Compound; Symmetry; Case; Method; Remark; Work function φ [eV]
Si2C(001) surface; Fd-3m; d_slab = 6.1 Å; DFT-PBE; -; 3.82
HfO2; -; thin (100)-oriented layer, about 7 Å thick, with sulfur in place of the outermost oxygen; DFT-r2SCAN; -; 4.15
MnS2; Fd-3m; (001) surface, 7.0 Å film; DFT-PBEsol; -; 5.46
Ag3Sn; -; thin (100)-oriented layer, ca. 7 Å thick; DFT-PBEsol; -; 4.49
BaCr2As2; I4/mmm; (101) surface, 11.4 Å film; DFT-PBEsol; not the ground state; 4.09
CaAg(100) surface; Cmcm; d_slab = 8.2 Å; WC; -; 2.93
MoPt2-type VNi2(001) surface; -; d_slab = 3.8 Å; DFT-PBE; -; 4.96
ZrWN2; P-6m2; (11-20) surface, 7.3 Å film; BLYP; -; 2.65
ordered BiSbSe0.5Te2.5; -; Te_Bi[0] defect (next to 1 Se and 5 Te) in a sheet, simulation box of 20 atoms; DFT-PBEsol; -; 4.70
TiMoC; I-4m2; (100) surface, 4.3 Å film; DFT-PBE; -; 3.92
Hf3WO8(010) surface; Cmmm; d_slab = 3.5 Å; DFT-PBE; -; 4.97
LiAg2Ge; -; thin (110)-oriented layer, about 9 Å thick, with indium in place of the outermost silver; DFT-PBE; -; 3.67
ZrGa2(010) surface; Cmmm; d_slab = 13.0 Å; vdW-DF-C09; -; 3.74
Ti2NbN3(001) surface; Immm; d_slab = 18.2 Å; DFT-PBE; -; 3.38
MoO2; -; thin (100)-oriented layer, ca. 9 Å thick; DFT-PBEsol; -; 4.56
WMoTe4; Pm; sheet, 1 layer; PBE+D3(BJ); -; 4.40